Mg on Ga's site near the interface of SiO2 on the polar faces of GaN, 3.5 Å into the GaN from interface 1, the Ga face, (0001), of GaN against SiO2 by TASK (remark: one site in one model; one charge is only metastable; the same calculation in HSE06 missed its lab check) => defect transition level (0/-1) above E_V of GaN -0.65 eV
O on N's site with added H near the interface of Si3N4 on the polar faces of GaN, 6.0 Å into the GaN from interface 2, the N face, (000-1), of GaN against Si3N4 by HISS (remark: one site in one model; a metastable level in HSE06; the same calculation in HSE06 missed its lab check) => defect transition level (+1/0) above E_V of GaN 1.68 eV
carbon on the nitrogen site near the Al2O3/GaN(0001) interface, 4.1 Å into the GaN from interface 1, the Ga face, (0001), of GaN against Al2O3 by DFT (r2SCAN) (remark: one site in one model; the same calculation in HSE06 missed its lab check) => defect transition level (0/-1) above E_V of GaN 0.37 eV